C12H6F2N2O2 (#2); r²SCAN+rVV10; energy separation between the two highest valence bands: 0.44 eV
VPaLiO5 (#15); DFT-r2SCAN; average net Bader charge per Li atom: 0.91 e; average net Bader charge per Pa atom: 3.02 e; average net Bader charge per V atom: 2.12 e; average net Bader charge per O atom: -1.21 e